ZnSiN<sub>2</sub> (space group P3m1, No. 156), (11-20)-oriented surface, 9.1 Å film / GGA-PBEsol / specific surface energy: 1.14 J/m2
ordered Mg<sub>0.5</sub>Zn<sub>0.5</sub>S<sub>0.5</sub>Se<sub>0.5</sub> (space group R3m, No. 160), (11-20)-oriented surface, 4.0 Å film / GGA-PBEsol / specific surface energy: 0.40 J/m2